Computed values

Formula & Symmetry & Case & Functional & Isotropic ¹⁷O HFCC [MHz] & A_dip(¹⁷O) (A∥ = A_iso + 2A_dip) [MHz] & ¹⁷O NQCC [MHz] & Asymmetry parameter of the electric-field-gradient (EFG) tensor & Local spin population from Voronoi analysis [electrons] & Atomic s spin population ρs (PAW sphere) [electrons] \\
\hline
HfZrO4 & Pc & Si on Hf's site, polar orthorhombic phase, Hf and Zr in alternate (001) planes, charge +1, spin 1/2, about C1 symmetry, nucleus: O with 2 Hf at 2.08 to 2.16 Å, 1 Zr at 2.21 Å and 1 O at 2.31 Å, 2.31 Å from the atom with the most spin & DFT-HSE06 & -48.9 & -43.2 & -2.89 & 0.21 & 0.258 & 0.008 \\